formula & symmetry & system & functional & remark & result \\
\hline
orthorhombic La₃Sn₇ & Cmmm, No. 65 & - & PBE & - & electronic density of states near the Fermi level (within about 0.4 eV) 0.541 states/eV per atom \\
rhombohedral Hf₂Zr₂C₃N & R3̄m, No. 166 & - & PBEsol & - & electronic density of states near the Fermi level (within about 0.4 eV) 0.166 states/eV per atom \\
hexagonal ScAl₂As₃ & P6̄m2, No. 187 & lead-on-aluminum substitution, 25% Pb substitution & RPBE & - & electronic density of states near the Fermi level (within about 0.4 eV) 0.369 states/eV per atom \\
SnSi5C3Ge3 & P3m1 & Al substituting for Si (site 1 of 5), 6.67% Al & GFN1-xTB (tight binding) & - & electronic density of states near the Fermi level (within about 0.4 eV) 0.130 states/eV per atom \\
orthorhombic Nb₂W₃ & Fmmm, No. 69 & - & PBE & - & electronic density of states near the Fermi level (within about 0.4 eV) 0.556 states/eV per atom \\
LiTlGe & P63mc & Sn substituting for Tl, 25% Sn & PW91 & - & electronic density of states near the Fermi level (within about 0.4 eV) 0.315 states/eV per atom \\
tetragonal TaVSe₈ & P422, No. 89 & - & LDA & - & electronic density of states near the Fermi level (within about 0.4 eV) 0.310 states/eV per atom \\
hexagonal Re₇B₃ & P6₃mc, No. 186 & neutral vacant rhenium site (site 3 of 3), calculated in a cell of 40 atoms & r2SCAN & - & electronic density of states near the Fermi level (within about 0.4 eV) 0.498 states/eV per atom \\
C15 yttrium dialuminide & - & neutral vacant yttrium site, calculated in a cell of 24 atoms & WC & - & electronic density of states near the Fermi level (within about 0.4 eV) 0.467 states/eV per atom \\
PdHf2 & Fm-3m & neutral O interstitial, 24-atom cell & PBE & - & electronic density of states near the Fermi level (within about 0.4 eV) 1.239 states/eV per atom \\
tetragonal In₄Sb₃As & I4̄2m, No. 121 & - & PBE & - & electronic density of states near the Fermi level (within about 0.4 eV) 0.453 states/eV per atom \\
monoclinic Ti₂SiGe & Pm, No. 6 & neutral vacant silicon site (site 4 of 4), calculated in a cell of 32 atoms & r2SCAN & - & electronic density of states near the Fermi level (within about 0.4 eV) 0.587 states/eV per atom \\
orthorhombic LiAgAu₂ & F222, No. 22 & - & revTPSS & - & electronic density of states near the Fermi level (within about 0.4 eV) 0.247 states/eV per atom \\
hexagonal TaNb₂N₃ & P6̄m2, No. 187 & neutral nitrogen self-interstitial, calculated in a cell of 24 atoms & AM05 & doubtful & electronic density of states near the Fermi level (within about 0.4 eV) 0.210 states/eV per atom \\
rhombohedral ZrTiN₂ & R3̄m, No. 166 & hafnium-on-titanium substitution, 25% Hf substitution & r2SCAN & - & electronic density of states near the Fermi level (within about 0.4 eV) 0.357 states/eV per atom \\
orthorhombic platinum monosilicide & Pnma, No. 62 & gallium-on-platinum substitution, 1/16 substitution & PBE & - & electronic density of states near the Fermi level (within about 0.4 eV) 0.284 states/eV per atom \\
tetragonal MgScAg₂ & P4/mmm, No. 123 & - & revTPSS & doubtful: the average over energy may be far from the value at the Fermi level itself, and can even change the other way & electronic density of states near the Fermi level (within about 0.4 eV) 0.749 states/eV per atom \\
trigonal WSiC₂ & P3m1, No. 156 & neutral silicon-on-carbon antisite (next to 4 Si), calculated in a cell of 32 atoms & vdW-DF-C09 & - & electronic density of states near the Fermi level (within about 0.4 eV) 0.315 states/eV per atom \\
rock-salt indium(III) nitride & Fm3̄m, No. 225 & - & PBEsol & doubtful & electronic density of states near the Fermi level (within about 0.4 eV) 0.044 states/eV per atom \\
cubic YAu₄Ag & F4̄3m, No. 216 & - & PBE & - & electronic density of states near the Fermi level (within about 0.4 eV) 0.472 states/eV per atom \\
tetragonal Zr₂N & P4₂/mnm, No. 136 & neutral interstitial oxygen, calculated in a cell of 24 atoms & optB88-vdW & - & electronic density of states near the Fermi level (within about 0.4 eV) 0.495 states/eV per atom \\
monoclinic molybdenum monoboride (MoB) & C2/c, No. 15 & manganese-on-molybdenum substitution, 1/14 substitution & r2SCAN & - & electronic density of states near the Fermi level (within about 0.4 eV) 0.405 states/eV per atom; near-E_F spin polarization -0.52 %; net spin magnetisation per cell 2.939 μB; maximum local spin moment 3.076 μB \\
tetragonal Zr₂Ga & I4/mcm, No. 140 & - & vdW-DF-C09 & - & electronic density of states near the Fermi level (within about 0.4 eV) 1.013 states/eV per atom \\
trigonal PtSeTe & P3m1, No. 156 & neutral vacant platinum site, calculated in a cell of 27 atoms & PBEsol & - & electronic density of states near the Fermi level (within about 0.4 eV) 0.386 states/eV per atom \\
face-centered cubic elemental silver & - & substitutional palladium atom, 1/27 substitution & PBE & doubtful: the k-mesh, or the interpolation on it, may be too coarse & electronic density of states near the Fermi level (within about 0.4 eV) 0.326 states/eV per atom \\
trigonal Pt₅S₂Se₈ & P3̄m1, No. 164 & antimony-on-selenium substitution (site 2 of 4), 3.12% Sb substitution & GFN1-xTB (tight binding) & - & electronic density of states near the Fermi level (within about 0.4 eV) 0.332 states/eV per atom \\
MnReSb8 & P1 & - & r2SCAN & - & electronic density of states near the Fermi level (within about 0.4 eV) 0.396 states/eV per atom; near-E_F spin polarization -1.95 %; maximum local spin moment 2.940 μB \\
orthorhombic titanium(II) selenide (TiSe) & Pnma, No. 62 & neutral selenium self-interstitial, calculated in a cell of 32 atoms & GFN1-xTB (tight binding) & doubtful: it relaxed to a cell whose proportions differ from the given one's by over 8% & electronic density of states near the Fermi level (within about 0.4 eV) 2.816 states/eV per atom \\
FeCo2Pt & C2/m & Ni substituting for Co, 12.5% Ni & LDA & - & electronic density of states near the Fermi level (within about 0.4 eV) 1.166 states/eV per atom; near-E_F spin polarization -34.18 %; net spin magnetisation per cell 23.07 μB; maximum local spin moment 2.411 μB \\
orthorhombic ZrTiH₂ & Pmmm, No. 47 & - & AM05 & - & electronic density of states near the Fermi level (within about 0.4 eV) 0.620 states/eV per atom \\
orthorhombic VMnB₄ & Pmmm, No. 47 & - & PBEsol & - & electronic density of states near the Fermi level (within about 0.4 eV) 0.455 states/eV per atom; near-E_F spin polarization 6.59 %; maximum local spin moment 1.665 μB \\
hexagonal Mn₂IrCoGe₂ & P6̄m2, No. 187 & ruthenium-on-iridium substitution, 1/6 substitution & RPBE & - & electronic density of states near the Fermi level (within about 0.4 eV) 0.700 states/eV per atom; near-E_F spin polarization -7.93 %; net spin magnetisation per cell 37.96 μB; maximum local spin moment 2.922 μB \\